Simulation summary

ZnGaPS (R3m), at T = 600 K
functional: r2SCAN
frequency at which the normalised accumulated lattice thermal conductivity for 100 nm crystallites reaches 50%: 75 cm^-1
frequency at which the normalised accumulated lattice thermal conductivity for 100 nm crystallites reaches 90%: 138 cm^-1

Sr2BiRuO6 (P21/c), at 300 K
functional: r2SCAN
frequency at which the normalised accumulated lattice thermal conductivity for 100 nm crystallites reaches 50%: 75 cm^-1
frequency at which the normalised accumulated lattice thermal conductivity for 100 nm crystallites reaches 90%: 413 cm^-1

BaLaZnNbO6 (P1), at T = 300 K
functional: r2SCAN
frequency at which the normalised accumulated lattice thermal conductivity for 100 nm crystallites reaches 50%: 62 cm^-1
frequency at which the normalised accumulated lattice thermal conductivity for 100 nm crystallites reaches 90%: 299 cm^-1

GaAl4P5 (Imm2), at 600 K
functional: r2SCAN
frequency at which the normalised accumulated lattice thermal conductivity for 100 nm crystallites reaches 50%: 115 cm^-1
frequency at which the normalised accumulated lattice thermal conductivity for 100 nm crystallites reaches 90%: 228 cm^-1

La2CoTiO6 (P21/c), at 600 K
functional: r²SCAN+U
frequency at which the normalised accumulated lattice thermal conductivity for 100 nm crystallites reaches 50%: 58 cm^-1
frequency at which the normalised accumulated lattice thermal conductivity for 100 nm crystallites reaches 90%: 229 cm^-1

ZrS2 (R-3m), at T = 300 K
functional: r²SCAN+rVV10
frequency at which the normalised accumulated lattice thermal conductivity for 100 nm crystallites reaches 50%: 87 cm^-1
frequency at which the normalised accumulated lattice thermal conductivity for 100 nm crystallites reaches 90%: 165 cm^-1

Ba2MgB6O12 (R-3), at T = 300 K
functional: r2SCAN
frequency at which the normalised accumulated lattice thermal conductivity for 100 nm crystallites reaches 50%: 69 cm^-1
frequency at which the normalised accumulated lattice thermal conductivity for 100 nm crystallites reaches 90%: 180 cm^-1

Gd2Cl3 (C2/m), at T = 300 K
functional: r²SCAN+rVV10
frequency at which the normalised accumulated lattice thermal conductivity for 100 nm crystallites reaches 50%: 55 cm^-1
frequency at which the normalised accumulated lattice thermal conductivity for 100 nm crystallites reaches 90%: 96 cm^-1

Lu7YO12 (I2_12_12_1), at T = 300 K
functional: r2SCAN
frequency at which the normalised accumulated lattice thermal conductivity for 100 nm crystallites reaches 50%: 66 cm^-1
frequency at which the normalised accumulated lattice thermal conductivity for 100 nm crystallites reaches 90%: 135 cm^-1

La3CuSiS7 (P6_3), at T = 600 K
functional: r2SCAN
frequency at which the normalised accumulated lattice thermal conductivity for 100 nm crystallites reaches 50%: 44 cm^-1
frequency at which the normalised accumulated lattice thermal conductivity for 100 nm crystallites reaches 90%: 114 cm^-1

CrPS4 (C2/m), at T = 300 K
functional: r²SCAN+rVV10
frequency at which the normalised accumulated lattice thermal conductivity for 100 nm crystallites reaches 50%: 69 cm^-1
frequency at which the normalised accumulated lattice thermal conductivity for 100 nm crystallites reaches 90%: 204 cm^-1

CuInMo2O8 (C2/c), at 300 K
functional: r2SCAN
frequency at which the normalised accumulated lattice thermal conductivity for 100 nm crystallites reaches 50%: 72 cm^-1
frequency at which the normalised accumulated lattice thermal conductivity for 100 nm crystallites reaches 90%: 264 cm^-1

SrMn2S4 (Fdd2), at T = 600 K
functional: r2SCAN
frequency at which the normalised accumulated lattice thermal conductivity for 100 nm crystallites reaches 50%: 45 cm^-1
frequency at which the normalised accumulated lattice thermal conductivity for 100 nm crystallites reaches 90%: 128 cm^-1

Hf2TiNi2Pd2As4 (Pm), at T = 300 K
functional: r2SCAN
frequency at which the normalised accumulated lattice thermal conductivity for 100 nm crystallites reaches 50%: 56 cm^-1
frequency at which the normalised accumulated lattice thermal conductivity for 100 nm crystallites reaches 90%: 101 cm^-1

Zn3Al2Te6 (R3), at 300 K
functional: r²SCAN+rVV10
frequency at which the normalised accumulated lattice thermal conductivity for 100 nm crystallites reaches 50%: 39 cm^-1
frequency at which the normalised accumulated lattice thermal conductivity for 100 nm crystallites reaches 90%: 80 cm^-1

NiCoGeO4 (Imma), at T = 300 K
functional: r²SCAN+U
frequency at which the normalised accumulated lattice thermal conductivity for 100 nm crystallites reaches 50%: 121 cm^-1
frequency at which the normalised accumulated lattice thermal conductivity for 100 nm crystallites reaches 90%: 240 cm^-1

α-P3N5 (C2/c), at T = 300 K
functional: r2SCAN
frequency at which the normalised accumulated lattice thermal conductivity for 100 nm crystallites reaches 50%: 191 cm^-1
frequency at which the normalised accumulated lattice thermal conductivity for 100 nm crystallites reaches 90%: 457 cm^-1

SrGeS2 (Pmc2_1), at T = 600 K
functional: r2SCAN
frequency at which the normalised accumulated lattice thermal conductivity for 100 nm crystallites reaches 50%: 59 cm^-1
frequency at which the normalised accumulated lattice thermal conductivity for 100 nm crystallites reaches 90%: 157 cm^-1

rhombohedral In2O3, at T = 300 K
functional: r2SCAN
frequency at which the normalised accumulated lattice thermal conductivity for 100 nm crystallites reaches 50%: 94 cm^-1
frequency at which the normalised accumulated lattice thermal conductivity for 100 nm crystallites reaches 90%: 201 cm^-1

Cu6GeNbS8 (P6_3mc), at T = 300 K
functional: r2SCAN
frequency at which the normalised accumulated lattice thermal conductivity for 100 nm crystallites reaches 50%: 42 cm^-1
frequency at which the normalised accumulated lattice thermal conductivity for 100 nm crystallites reaches 90%: 67 cm^-1

ordered BaHf0.5Zr0.5N2 (P4mm), at T = 600 K
functional: r2SCAN
frequency at which the normalised accumulated lattice thermal conductivity for 100 nm crystallites reaches 50%: 95 cm^-1
frequency at which the normalised accumulated lattice thermal conductivity for 100 nm crystallites reaches 90%: 502 cm^-1

ordered Mg0.5Hg0.5SnP2 (I-4), at T = 600 K
functional: r²SCAN+rVV10
frequency at which the normalised accumulated lattice thermal conductivity for 100 nm crystallites reaches 50%: 65 cm^-1
frequency at which the normalised accumulated lattice thermal conductivity for 100 nm crystallites reaches 90%: 122 cm^-1

Ba3NbP3O (Pnma), at 600 K
functional: r²SCAN+rVV10
frequency at which the normalised accumulated lattice thermal conductivity for 100 nm crystallites reaches 50%: 37 cm^-1
frequency at which the normalised accumulated lattice thermal conductivity for 100 nm crystallites reaches 90%: 91 cm^-1

orthorhombic MgSnN2, at T = 600 K
functional: r2SCAN
frequency at which the normalised accumulated lattice thermal conductivity for 100 nm crystallites reaches 50%: 90 cm^-1
frequency at which the normalised accumulated lattice thermal conductivity for 100 nm crystallites reaches 90%: 239 cm^-1